DFT results

[r2SCAN+rVV10] tetragonal (P42/nmc) Hf0.5Zr0.5O2 doped with 12.5 at.% Ti (cation basis), coherent with the (111) plane of the polar phase at 0% biaxial strain, in its own most stable orientation, one SQS supercell (Hf14Zr14Ti4O64) (remark: the tetragonal cell is distorted, and is tetragonal only on average): mean Z* of Ti = 5.32 e, mean Z* of Hf = 5.33 e, mean Z* of Zr = 5.40 e, mean Z* of O = -2.68 e
[r2SCAN+rVV10] titanium-doped Hf0.5Zr0.5O2 in the polar Pca2_1 phase, Ti on 6.25% of cation sites, (001) film, in-plane biaxial strain +1%, a single quasi-random Hf15Zr15Ti2O64 configuration: mean Z* of Ti = 5.27 e, mean Z* of Hf = 5.27 e, mean Z* of Zr = 5.35 e, mean Z* of O = -2.65 e
[r2SCAN+rVV10] tetragonal (P42/nmc) ZrO2 doped with 12.5 at.% Ti (cation basis), coherent with the (111) plane of the polar phase at 0% biaxial strain, in its own most stable orientation, one SQS supercell (Zr28Ti4O64) (remark: the tetragonal cell is distorted, and is tetragonal only on average): mean Z* of Ti = 5.30 e, mean Z* of Zr = 5.47 e, mean Z* of O = -2.72 e
[r2SCAN+rVV10] polar orthorhombic (Pca21) ZrO2 with Ti on 3.12% of the cation sites, stress-free, one quasi-random Zr31TiO64 cell: mean Z* of Ti = 5.28 e, mean Z* of Zr = 5.39 e, mean Z* of O = -2.69 e
[r2SCAN+rVV10] tetragonal (P42/nmc) HfO2 doped with 12.5 at.% Ti (cation basis), coherent with the (001) plane of the polar phase at +2% biaxial strain, in its own most stable orientation, one SQS supercell (Hf28Ti4O64) (remark: the tetragonal cell is distorted, and is tetragonal only on average): mean Z* of Ti = 5.15 e, mean Z* of Hf = 5.24 e, mean Z* of O = -2.62 e
[r2SCAN+rVV10] titanium-doped HfO2, monoclinic P21/c polymorph, 12.5% cation-site doping, zero external stress, random alloy modelled by one Hf28Ti4O64 SQS: mean Z* of Ti = 5.11 e, mean Z* of Hf = 5.19 e, mean Z* of O = -2.59 e
[r2SCAN+rVV10] tetragonal (P42/nmc) ZrO2 doped with 6.25 at.% Ti (cation basis), coherent with the (111) plane of the polar phase at +1% biaxial strain, in its own most stable orientation, one SQS supercell (Zr30Ti2O64): mean Z* of Ti = 5.23 e, mean Z* of Zr = 5.44 e, mean Z* of O = -2.71 e
[r2SCAN+rVV10] titanium-doped Hf0.5Zr0.5O2 in the polar Pca2_1 phase, Ti on 6.25% of cation sites, zero external stress, random alloy modelled by one Hf15Zr15Ti2O64 SQS: mean Z* of Ti = 5.23 e, mean Z* of Hf = 5.27 e, mean Z* of Zr = 5.35 e, mean Z* of O = -2.65 e